Computed values

The (110) face of CoSe<sub>4</sub>Ti<sub>2</sub> (space group C2/m) (10.0 Å thick film) was studied in PBEsol, where its net moment equals 0.11 μB per atom. The (110) face of NiTi<sub>4</sub>Zn (space group P4/mmm) (6.3 Å thick film) was studied in r2SCAN, where its net moment equals 0.51 μB per atom. CeIn<sub>3</sub>Y<sub>2</sub> (space group P4/mmm) was studied in HSE06 (remark: doubtful), where its net moment equals 0.16 μB per atom. Within mBEEF, Fe<sub>3</sub>Ni (space group Immm) is found to have a net moment of 2.26 μB per atom. Within HSE06, the (111) surface of L12 PtNi3 (space group Pm-3m) (4.2 Å film) is found to have a net moment of 0.88 μB per atom. A two-dimensional structure of CrS<sub>8</sub>Sb<sub>3</sub> (space group R-3m) (thickness 1 layer) was studied in HSE06, where its net moment equals 0.17 μB per atom. Within HSE06+D3(BJ), a two-dimensional structure of BrFeO<sub>3</sub>Sr<sub>2</sub> (space group P4/nmm) (2 layers thick) is found to have a net moment of 0.71 μB per atom. Within PBEsol, Co<sub>9</sub>LuY<sub>2</sub> (space group R-3m) is found to have a net moment of 0.82 μB per atom. The (10-10) surface of Cs2SrMnBr6 (space group P-3m1) (13.3 Å film) was studied in r2SCAN+rVV10, where its net moment equals 0.50 μB per atom. Within mBEEF, Al<sub>2</sub>Co<sub>2</sub>Ti (space group R3m) is found to have a net moment of 0.42 μB per atom. CoFe<sub>4</sub>Mn<sub>2</sub>Pd<sub>5</sub> (space group Pmm2) was studied in r2SCAN (remark: not the ground state), where its net moment equals 2.02 μB per atom. Cs<sub>2</sub>I<sub>6</sub>U (space group Fm-3m) was studied in rMS-RPBEl, where its net moment equals 0.22 μB per atom.